Calculated properties

TASK predicts that ZnHfF6 (R-3) (remark: doubtful) has a hole mass (harmonic mean over directions) of 1.899 m_e.
DFT (r2SCAN) predicts that KLa2FeO6 (R-3) has a hole mass (harmonic mean over directions) of 1.841 m_e and a largest spin moment on one atom of 2.521 μB.
DFT (PBEsol) gives In4BrCl3 (Cm) a hole mass (harmonic mean over directions) of 0.277 m_e, a shear modulus (Hill average) of 8.30 GPa, a Young's modulus (Hill average) of 22.08 GPa, a highest zone-centre vibration of the computed cell of 133.3 cm⁻¹, an energy of mixing from InCl and InBr in the Cmcm structure of 4.611 meV/atom and a Poisson's ratio (Hill average) of 0.330.
HISS gives Na2MnGeS4 (I-4) (remark: doubtful) a hole mass (harmonic mean over directions) of 1.868 m_e.
MS2 gives RbYSeTe (R3m) a hole mass (harmonic mean over directions) of 0.439 m_e.
DFT (r2SCAN) gives Ag2ZnSiTe4 (I-4) a hole mass (harmonic mean over directions) of 0.241 m_e.
DFT (r2SCAN) gives CaGeBr4 (C2/m) a hole mass (harmonic mean over directions) of 1.034 m_e.
DFT (PBEsol) predicts that Al4ZrSiO10 (Amm2) has a hole mass (harmonic mean over directions) of 1.285 m_e, a shear modulus (Hill average) of 90.81 GPa, a Young's modulus (Hill average) of 235.5 GPa, a highest zone-centre vibration of the computed cell of 908.4 cm⁻¹, an energy of mixing from Al2SiO5 and Al2ZrO5 in the Cmcm structure of 21.15 meV/atom and a Poisson's ratio (Hill average) of 0.297.
GFN1-xTB (tight binding) predicts that Mo3S3Se2Te (Cm) (remark: doubtful: it relaxed to a cell whose proportions differ from the given one's by over 8%) has a hole mass (harmonic mean over directions) of 1.187 m_e, a shear modulus (Hill average) of 38.64 GPa, a Young's modulus (Hill average) of 95.39 GPa and a Poisson's ratio (Hill average) of 0.234.
DFT (PBEsol) gives Rb2CuAuO4 (Amm2) (remark: doubtful) a hole mass (harmonic mean over directions) of 2.082 m_e.
DFT (r2SCAN) gives Ag2GaAlO4 (Pmma) (remark: doubtful) a hole mass (harmonic mean over directions) of 1.501 m_e.
SG4 gives Ba3SnS4 (Pmm2) a hole mass (harmonic mean over directions) of 0.479 m_e.
DFT (r2SCAN) gives Ba3SSe2 (Immm) a hole mass (harmonic mean over directions) of 0.565 m_e.
DFT (r2SCAN) gives RbCuZnSe2 (Cmme) (remark: doubtful) a hole mass (harmonic mean over directions) of 1.280 m_e.
r²SCAN+D3(BJ) gives VIn3O4Cl4 (Fmm2) (remark: doubtful) a hole mass (harmonic mean over directions) of 3.310 m_e.
DFT (PBEsol) gives Cu2AlGaCl8 (C2) (remark: doubtful) a hole mass (harmonic mean over directions) of 5.065 m_e.